First-principles data

| crystal | symmetry | case | theory | remark | substitution energy E_sub [eV] |
|---|---|---|---|---|---|
| GaMgNiSr | R3m | Zr atom occupying a Sr lattice site, 1 in 8 | r2SCAN | - | 0.67 |
| 3R-AgInO2 | - | Sb atom occupying an Ag lattice site, 1 in 7 | MS0 | doubtful: it includes the strain energy of another functional's geometry | 0.46 |
| MoP | P3m1 | Y atom occupying a Mo lattice site, 1 in 18 | N12 | doubtful: it includes the strain energy of another functional's geometry | 1.08 |
| ordered TaWS3.5Te0.5 | P3m1 | Nb atom occupying a W lattice site (next to 3 S and 3 Te), 1 in 8 | r²SCAN+D3(BJ) | doubtful: the cells may differ in a second way, such as a distortion that only some of them made, so their differences needn't come from the stated change | -0.95 |
| C2GaV3 | P6_3/mmc | Ge atom occupying a Ga lattice site, 1 in 8 | LDA | doubtful: it includes the strain energy of another functional's geometry | 0.20 |
| 4Hb-S2Ta | - | Rh atom occupying a Ta lattice site (site 1 of 2), 1 in 12 | rVV10 | - | 1.72 |
| Mg2O4Si | P-3m1 | Ru atom occupying a Mg lattice site (site 1 of 2), 1 in 8 | HSE06 | - | 5.44 |
| S4V5 | I4/m | Pd atom occupying a vanadium lattice site (7-fold site), 1 in 15 | PET-MAD-S 1.6 (machine-learned potential) | - | 1.66 |
| InAu2Sb | Pm | Cd substituting for In, 1 in 8 | HSE06 | doubtful: it includes the strain energy of another functional's geometry | 0.16 |
| S4Se4Sn3Ti | Pm | Al atom occupying a Sn lattice site (site 3 of 3), 1 in 6 | PET-OMAD-S (machine-learned potential) | doubtful: it includes the strain energy of another functional's geometry | -0.68 |
| ordered In0.875Al0.125As0.625Sb0.375 | Pm | Te atom occupying an As lattice site (site 1 of 5), 1 in 10 | mBEEF | doubtful: it includes the strain energy of another functional's geometry | 0.35 |
| Ba2SrTaO6 | P21/c | Na substituting for Sr, 1 in 4 | PBEsol | - | 4.38 |
| CsCaP | P4/nmm | K substituting for Ca, 1 in 8 | PBEsol | - | 2.72 |
| ZnAs2 | P21/c | Ni substituting for Zn (site 1 of 2), 1 in 8 | PET-OMat-S+D3(BJ) (machine-learned potential) | - | 0.38 |
| monoclinic fergusonite LuNbO4 | - | La atom occupying a Lu lattice site, 1 in 4 | r2SCAN | doubtful | 0.39 |
| CsCuK4O2Se | P4/mmm | N atom occupying an O lattice site, 1 in 8 | LDA | doubtful: it includes the strain energy of another functional's geometry | 4.40 |